Calculated properties

When Sr2MgIr3Ga4 [P-4m2] is calculated with r2SCAN, the ρλ along the worst axis is 29.1 ×10⁻¹⁶ Ω m².

We ran r2SCAN on Ca3Pd2Zn2 [Pbcm] and found that its plasma energy ħω_p is 2.67 eV, its root-mean-square Fermi velocity is 3.46 ×10⁵ m/s, its λ × ρ0 is 26.1 ×10⁻¹⁶ Ω m², its lowest Drude plasma frequency is 2.40 eV, its maximum plasma frequency is 2.85 eV and its resistivity–mean free path product along the best axis is 22.5 ×10⁻¹⁶ Ω m².